the lithium yttrium antimonide Li6YSb3 (space group Immm, orthorhombic) was studied in DFT-HSE06, where its calculated minimum direct band gap equals 0.69 eV.